DFT results

Crystal & System & Functional & Remark & Participation of the named motion in the band [%] \\
\hline
amorphous SiO₂ surface model (OH coverage = 4.1 nm⁻²) & band of the symmetric Si-Cl stretch of Cl bonded to Si (mixed with the skeletal bend at Si bonded to C, two Cl and O; one mode per cell) at the reacting site after the step O-H* + Si(nPr)Cl3 → O-Si(nPr)Cl2* + HCl, A_cell = 1.5 nm² & r2SCAN+rVV10 & one small patch, and a learned potential made the glass; the product may have lower forms; less sure, as it couples to atoms that were held & 47 \\